DFT results

## a single Pt adatom on Cu(100)
transition-state theory on PBEsol with r2SCAN+rVV10's prefactor results
remark: the same calculation in r2SCAN+rVV10 missed its lab check on barriers; the prefactor is assumed, and may be tenfold off
atomic exchange rate per path, adatom with surface atom, at 25 °C: 0.083 s⁻¹
atomic exchange rate per path, adatom with surface atom, at 100 °C: 43 s⁻¹
atomic exchange rate per path, adatom with surface atom, at 250 °C: 53000 s⁻¹
atomic exchange rate per path, adatom with surface atom, at 400 °C: 2.7e+06 s⁻¹